r²SCAN run on ordered In0.25Ga0.75N [#115] finished: atomic volume = 12.4 A^3/atom
r²SCAN+D3(BJ) run on AlSe [#166] finished: atomic volume = 24.9 A^3/atom
GGA-PBEsol run on O12Pb3Sr4Zr [#2] finished: atomic volume = 14.4 A^3/atom
optPBE-vdW run on GaIn3N2PSb [#8] finished: atomic volume = 21.7 A^3/atom
optPBE-vdW run on CdMgPd4Pt4 [#12] finished: atomic volume = 16.1 A^3/atom
MS-PBEl run on BaPt4Zn [F-43m] finished: atomic volume = 18.7 A^3/atom
GGA-PBEsol run on LaNb2Ru3 [#123], biaxially strained by +0.8% in the (100) plane finished: atomic volume = 17.7 A^3/atom
r²SCAN run on ordered In0.2Al0.8Sb [#44] finished: atomic volume = 30.5 A^3/atom